Calculated properties

Compound	Case	Theory	Remark	Segregation energy relative to a substitutional site in bulk W (negative = favorable segregation) [eV]
Si at the Σ5 (001) twist grain boundary in bcc W	substituting for W 1.5 Å from the boundary plane, one solute atom per 1.00 nm²	r2SCAN	this method missed its lab check	-1.28